Computed values

r2SCAN meta-GGA run on cubic SnGe7(100) slab [P-43m], terminated by a half-occupied layer of SnGe, with 2 Ge beneath finished: outer atoms move out from slab middle (Sn) = -0.57 Å, outer atoms move out from slab middle (Ge) = -0.03 Å
HSE06 hybrid DFT run on rocksalt NiO(210) slab, NiO-terminated, with NiO beneath, from the bulk band edges finished: ionization potential = 5.98 eV [experiment: NiO (Fm-3m): ionisation energy = 5.4 eV]
r²SCAN with HSE06 band edges run on rhombohedral LaSb5O12 [R-3m], H in an interstitial position, in the growth that favours it most finished: formation energy with Fermi level at valence band top (charge +1) = -1.93 eV, formation energy with Fermi level at valence band top (charge -1) = 5.61 eV
r2SCAN meta-GGA run on MoZn6 [Fm-3m], neutral Zn vacancy, Zn-rich finished: formation energy = 1.97 eV
r²SCAN+rVV10 run on trigonal Pb2CdI6 [P-31m] finished: layer ionisation energy = 6.51 eV, layer electron affinity = 3.64 eV, layer thickness between outermost nuclei = 3.62 Å, layer strain when freed = 0.0 %, layer spacing in the crystal = 7.02 Å, shortest contact between layers = 4.18 Å
r²SCAN with HSE06 band edges run on monoclinic GeSi2O6 [C2/c], F-for-O substitution, site 8f at 0.11 0.12 0.55 finished: zero phonon line (hole capture at charge 0) = 3.94 eV, relaxation energy (hole capture at charge 0) = 2.38 eV, mean phonon energy (hole capture at charge 0) = 56 meV, lower bound on the Huang Rhys factor (hole capture at charge 0) = 42.3, classical barrier to nonradiative capture (hole capture at charge 0) = 0.26 eV, emission peak if radiative (hole capture at charge 0) = 1.56 eV
r2SCAN meta-GGA run on monoclinic Ti3Se4 [C2/m], dilute Cu impurity (remark: it replaces Ti; with a chemical potential of -1.29 eV for the replaced atom) finished: heat of solution from its element = 0.51 eV
r2SCAN meta-GGA run on tetragonal FePd2 [I4/mmm], dilute Nb impurity (remark: it replaces Fe) finished: heat of solution at saturation = 0.53 eV, change of volume = 4.9 Å³ per solute atom, solute moment = -0.5 μB
r²SCAN+rVV10 run on Mg2HgZnSe4 [I-42m], (001) surface, ending in half a plane of HgZn over 2 Se, from the bulk band edges finished: electron affinity = 4.64 eV
r2SCAN meta-GGA run on beta-Ga2O3 [C2/m], C on O's site next to Zn on Ga's site (remark: the host may rearrange around C_O–Zn_Ga(+5); C_O–Zn_Ga(+5) may not be converged) finished: transition level above valence band (+5/+3) = 0.79 eV
r²SCAN with HSE06 band edges run on Cu2MgSnS4 [I-42m], Sb on Sn's site finished: zero phonon line (hole capture at charge 0) = 0.79 eV, relaxation energy (hole capture at charge 0) = 0.17 eV, mean phonon energy (hole capture at charge 0) = 32 meV, lower bound on the Huang Rhys factor (hole capture at charge 0) = 5.1, classical barrier to nonradiative capture (hole capture at charge 0) = 0.58 eV, emission peak if radiative (hole capture at charge 0) = 0.62 eV
HSE06 hybrid DFT run on orthorhombic K2Te3(201) slab [Pnma], terminated by 2 Te, with Te beneath, from the bulk band edges finished: electron affinity = 3.36 eV